HfMnC (P-62m), under biaxial strain of -0.8% in the (0001) plane
functional: r²SCAN
volume per atom: 10.9 Å³/atom

Sn₂GeC (P-6m2)
functional: HSE
computed bandgap: 0.00 eV

TlPrCdSe₃ (Cmcm)
functional: HISS
net spin moment: 0.33 μ_B/atom

TaPt₆Sn (P4/mmm)
functional: HSE
DOS within ~0.2 eV of EF: 0.366 states/eV per atom

ordered PbZr₀.₅Ti₀.₅O₃ (P4/mmm)
functional: r²SCAN
remark: doubtful
effective mass of electrons: 0.82 m₀

BaMg₂P₂O₈ (P-3), under biaxial strain of -1% in the (0001) plane
functional: TASK
remark: doubtful
hole conductivity effective mass (directional harmonic mean): 6.178 m₀

C9H5F3MoO3 (P1), at 4 GPa
functional: mTASK
computed direct gap Eg,dir: 3.915 eV

CoNi₂Ag₃Sn₆ (Pm)
functional: GGA-PBEsol
average distance from the Sn site to the atoms in its nearest-neighbour shell: 3.028 angstrom